First-principles data

SOGGA run on Zn₂TeSe (P4̄m2) finished: formation energy referenced to the F4̄3m phases of ZnTe and ZnSe = 22.75 meV atom⁻¹